Calculated properties

We ran PBEsol on MgLiBN2 [I-4m2, #119] and found that its directional harmonic mean hole mass ⟨1/mh*⟩⁻¹ is 1.162 m₀, its VRH shear modulus G is 23.78 GPa, its Young's modulus (Voigt–Reuss–Hill average) is 65.14 GPa, its elastic tensor component C11 is 115.1 GPa and its elastic tensor component C12 is 53.56 GPa.

When ordered Sn0.625Ge0.375O [P4mm, #99] (ε_biax = +0.75% in the (001) plane) is calculated with rev-vdW-DF2, the directional harmonic mean hole mass ⟨1/mh*⟩⁻¹ is 2.363 m₀, the total energy per atom referenced to zero strain is 0.862 meV/atom and the mean biaxial stress (tension positive) is 1.279 GPa.

We ran r2SCAN+D3(BJ)-ATM on C22H32Se4 [P-1, #2] and found that its directional harmonic mean hole mass ⟨1/mh*⟩⁻¹ is 1.649 m₀.

We ran PBEsol on VCs3O2S2 [Imm2, #44] and found that its directional harmonic mean hole mass ⟨1/mh*⟩⁻¹ is 3.691 m₀.

We ran MS2 on BiHgBaNa [F-43m, #216] (remark: doubtful) and found that its directional harmonic mean hole mass ⟨1/mh*⟩⁻¹ is 0.194 m₀.

We ran LDA on C3H12InN [R3m, #160] (pressure: 3 GPa) and found that its directional harmonic mean hole mass ⟨1/mh*⟩⁻¹ is 1.242 m₀.

When Al3CrZn2O8 [R-3m, #166] is calculated with PBEsol+U (remark: doubtful), the directional harmonic mean hole mass ⟨1/mh*⟩⁻¹ is 4.886 m₀.

We ran mBEEF on theta-aluminium oxide (shear strain of +2.25% between the [100] and [010] directions) and found that its directional harmonic mean hole mass ⟨1/mh*⟩⁻¹ is 4.465 m₀, its total energy per atom referenced to zero strain is 2.034 meV/atom and its shearing stress (τ) is 3.082 GPa.

We ran PBEsol on alpha-trisilicon tetranitride [P31c, #159] (shear strain of +3.6% between the [0001] and [11-20] directions) (remark: doubtful) and found that its directional harmonic mean hole mass ⟨1/mh*⟩⁻¹ is 1.352 m₀.

When Mg3ZnIn2P2N8 [P1] is calculated with PBEsol (remark: doubtful), the directional harmonic mean hole mass ⟨1/mh*⟩⁻¹ is 1.290 m₀.

We ran PBEsol on AuAgCa4O6 [Cmcm, #63] (pressure: 20 GPa) (remark: doubtful) and found that its directional harmonic mean hole mass ⟨1/mh*⟩⁻¹ is 0.684 m₀.

We ran PBEsol on Cu2CdSiSe2Te2 [C2] (-2% uniaxial strain along [001]) and found that its directional harmonic mean hole mass ⟨1/mh*⟩⁻¹ is 0.140 m₀, its total energy per atom referenced to zero strain is 1.310 meV/atom and its uniaxial tensile stress (negative in compression) is -0.815 GPa.

We ran rVV10 on C6H4F4Br2N2 [P-1, #2] (keeping the C6H4F4I2N2 lattice) (remark: doubtful) and found that its directional harmonic mean hole mass ⟨1/mh*⟩⁻¹ is 2.291 m₀.

When orthorhombic mercury oxide (-1.6% [010] uniaxial strain) is calculated with rev-vdW-DF2, the directional harmonic mean hole mass ⟨1/mh*⟩⁻¹ is 1.264 m₀, the median optical transition energy is 4.905 eV, the total energy per atom referenced to zero strain is 0.728 meV/atom and the uniaxial tensile stress (negative in compression) is -0.718 GPa.

We ran r2SCAN+D3(BJ) on Nb2O5 [P-1] (at 4 GPa) and found that its directional harmonic mean hole mass ⟨1/mh*⟩⁻¹ is 1.910 m₀.

When Sr2NiPtO6 [P-3m1] is calculated with mBEEF (remark: doubtful), the directional harmonic mean hole mass ⟨1/mh*⟩⁻¹ is 3.223 m₀.

We ran r²SCAN on cubic caesium lead iodide and found that its directional harmonic mean hole mass ⟨1/mh*⟩⁻¹ is 0.155 m₀.

When BiMnCsCl6 [P312, #149] is calculated with LDA (remark: doubtful), the directional harmonic mean hole mass ⟨1/mh*⟩⁻¹ is 3.641 m₀.

We ran r2SCAN+rVV10 on Ge3AsO4F3 [R3, #146] (remark: doubtful) and found that its directional harmonic mean hole mass ⟨1/mh*⟩⁻¹ is 2.033 m₀.

When TlAgNa2F6 [R3, #146] (ε_biax = -2% in the (11-20) plane) is calculated with LDA (remark: doubtful), the directional harmonic mean hole mass ⟨1/mh*⟩⁻¹ is 9.033 m₀.

We ran r²SCAN on ordered Zr0.75Ti0.25O2 [P-43m, #215] (ε_biax = +1.2% in the (001) plane) (remark: doubtful) and found that its directional harmonic mean hole mass ⟨1/mh*⟩⁻¹ is 2.737 m₀.

When C4H8N2S4 [C2/m, #12] is calculated with r2SCAN+D3(BJ), the directional harmonic mean hole mass ⟨1/mh*⟩⁻¹ is 1.005 m₀.

When SnPbS2 [Amm2, #38] (ε_biax = +2% in the (001) plane) is calculated with optB88-vdW, the directional harmonic mean hole mass ⟨1/mh*⟩⁻¹ is 0.239 m₀.

We ran WC on CdCu2O4 [I4_1/a, #88] (remark: doubtful: the gap is so narrow that the bands may be inverted) and found that its directional harmonic mean hole mass ⟨1/mh*⟩⁻¹ is 2.976 m₀.